Calculated properties

compound	symmetry	theory	lowest Γ-point phonon frequency excluding acoustic modes (imaginary reported as negative) [1/cm]
IrBiP	P21/c	DFT (PBEsol)	72.44
Zr2Rh2Au	P4/mbm	DFT (PBEsol)	-54.94
Ba4SbI5	C2/m	DFT (PBEsol)	13.52
Sc2Ge2Se5	Cm	DFT (PBEsol)	55.59
HfZr2Ti2N5	I4mm	SevenNet-l3i5 (machine-learned potential)	90.68
TlCdAsBr6	P312	SevenNet-l3i5 (machine-learned potential)	21.46
V2Te3	C2/m	rVV10	45.93
ordered InAs0.4Sb0.6	Cm	SevenNet-l3i5 (machine-learned potential)	32.48